DFT results

compound & case & method & remark & κ$_L$ reduction at room temperature [%] & 300 K thermal resistivity rise due to defects [m K/kW] \\
\hline
4H-SiC & interstitial As atom, 4H, q = +5, n$_{def}$ = 1×10²⁰ cm⁻³, without phonon-carrier scattering, isotropic average & HSE06 (partly with r²SCAN force constants) + T-matrix and Boltzmann transport & the same calculation in r2SCAN missed its lab check on dopants that give free carriers; the defect's scattering is probably a little low; from a small supercell, whose images affect the defect strongly & 63 & 3.6 \\